Calculated properties

Compound, Case, Method, Remark, Result
clean InAs(001)-β2(2×4), "reaction PH2C(CH3)3(g) → PHC(CH3)3* + H* (dissociative adsorption) at the two atoms of one dimer (bare As and bare As), one of the top dimers, in-plane cell area 2.96 nm²", RPBE//r2SCAN+rVV10, r2SCAN+rVV10 missed its lab check on barriers, apparent activation energy (TS relative to the separated reactants) 1.47 eV; reverse barrier from an intermediate 1.17 eV
carbon substituted on a Si site at the CSL interface between C54-type TiSi₂(001) and Ta-terminated WC-type TaN(0001), "1.38 nm² per solute atom, 7:19 coincidence of surface unit cells, 4.2° in-plane rotation, strain in TaN of -1.2% and -1.8%, a-axis shortest and c-axis longest", DFT (r2SCAN), "not checked against measurements; an idealized interface, with no sites tried inside the TaN; the host has moments that may be an artifact; a lower, rearranged form on a fracture surface isn't counted; may depend strongly on the coverage; the conductor would break within itself first", "free-surface segregation energy from its most stable form, off the lattice sites beside an empty Si site, in bulk TiSi2 (negative if bound) (solute on the TaN fracture surface) -2.79 eV"
net reaction WCl₆(gas) + 3 Al(CH₃)₃(gas) → W(solid) + 3 Al(CH₃)Cl₂(gas) + 3 C₂H₆(gas), -, CCSD(T) with measured sublimation enthalpies, -, reaction enthalpy ΔH at T = 298 K -8.46 eV
clean (110)-oriented GaAs surface, "reaction AsH3(g) → AsH2* + H* (dissociative adsorption; AsH2 goes to the Ga atom and H to the Bi atom) at two bonded surface atoms (bare Ga and bare Bi), A = 1.35 nm² per surface cell", r2SCAN+rVV10, -, transition-state interatomic distance of the As–Ga bond made in the reaction 2.59 Å; transition-state interatomic distance of the H–Bi bond made in the reaction 2.22 Å; TS bond length of the As–H bond that is cleaved 2.09 Å; lower bound on the magnitude of the imaginary frequency at the transition state 548 cm⁻¹
La₂Si₂O₇ glass, "reaction Si-O + H2 → Si-H + H-O of one molecule with one Si-O bond, at a 1.61 Å scissile bond chosen as representative, where the attacked silicon has 4 O ligands and the leaving oxygen binds 1 Si and 2 La at 95° and 139° to the bond", PBE0-D3(BJ) on r2SCAN+rVV10 geometries, a learned potential made the glass; the attacked bond doesn't fully break, calculated Γ-point band gap of the cell at the transition state 5.81 eV; calculated zone-center band gap of the reacted supercell 6.57 eV
gaseous Si(NH2)(OMe)3, name: aminotrimethoxysilane, binary-encounter-Bethe (BEB) theory on G0W0 levels//ωB97X-D3(BJ), not checked against measurements, total electron-impact ionization cross section Q_ion(100 eV) 19.5 Å²; total electron-impact ionization cross section Q_ion(200 eV) 16.0 Å²; total electron-impact ionization cross section Q_ion(500 eV) 9.61 Å²; total electron-impact ionization cross section Q_ion(1000 eV) 5.88 Å²
amorphous In-Ga-Zn oxide (In:Ga:Zn = 5:1:6), "O atom (bonded to 1 In and 3 Zn at 1.92 to 2.14 Å), defect-free, quenched sample 7", DFT (r2SCAN), "such values missed their lab check; a learned potential made the glass; the sign means little, as η is near 1", C_Q(¹⁷O) -1.95 MHz; electric field gradient asymmetry parameter 0.95
"In-Ga-Zn oxide (amorphous, 10:1:1 metal atomic ratio)", "O atom (bonded to 3 In; 3.50 Å from the defect) at interstitial H (charge +1; as a hydroxyl; nearest metals Ga at 2.4 Å, In at 2.6 Å, In at 2.8 Å, In at 2.9 Å and Zn at 3.2 Å)", LAK on r2SCAN geometries, such values missed their lab check; a learned potential made the glass; includes a lasting rearrangement of the glass, C_Q(¹⁷O) 4.19 MHz